compound, method, remark, result
amorphous 76.5SiO2·13.6Y2O3·9.9B2O3, r2SCAN+rVV10, a learned potential made the glass, density 2.941 g/cm³; Young's modulus 67.4 GPa; mean coordination of the cations 4.34; mean bond length 1.815 Å; formation energy -3.08 eV/atom
amorphous 76.5TiO2·23.5Bi2O3, r2SCAN+rVV10, a learned potential made the glass, density 6.130 g/cm³; Young's modulus 87.3 GPa; mean coordination of the cations 5.65; mean bond length 2.103 Å; formation energy -2.65 eV/atom
amorphous 87.6HfO2·9.6Nb2O5·2.8Al2O3, r2SCAN meta-GGA, a learned potential made the glass, static dielectric constant 19.7
a-Ga10Ge11.5As24Se19.6S34.9, r2SCAN+D3, a learned potential made the glass, formation energy -0.238 eV/atom
amorphous Si52La31Ti17 oxide, r2SCAN+rVV10, a learned potential made the glass, density 4.065 g/cm³; Young's modulus 79.9 GPa; mean coordination of the cations 5.16; mean bond length 2.054 Å; formation energy -3.30 eV/atom
amorphous Si50K30Na20 oxide, r2SCAN with HSE06's shift, a learned potential made the glass, calculated Tauc gap 5.35 eV; refractive index at 633 nm 1.497
amorphous 53.8La2O3·27.7TiO2·18.5ZrO2, r2SCAN meta-GGA, a learned potential made the glass, static dielectric constant 24.7
Fe58Co18B24 metallic glass, r2SCAN meta-GGA, a learned potential made the glass, density 7.477 g/cm³; mean coordination 12.1; mean bond length 2.438 Å; formation energy -0.00940 eV/atom
amorphous 70SiO2·30MgO, HSE06 hybrid DFT, a learned potential made the glass, calculated gap with tail states 5.50 eV
amorphous 45.2ZnO·19In2O3·35.7SiO2, r2SCAN with HSE06's shift, a learned potential made the glass, refractive index at 633 nm 1.828
amorphous 74ZnO·15MgO·11GeO2, r2SCAN+rVV10, a learned potential made the glass, density 5.033 g/cm³; Young's modulus 94.2 GPa; mean coordination of the cations 4.20; mean bond length 1.963 Å; formation energy -1.78 eV/atom
a-Ga15Ge34As11S40, HSE06 hybrid DFT, a learned potential made the glass, calculated gap without tail states 1.83 eV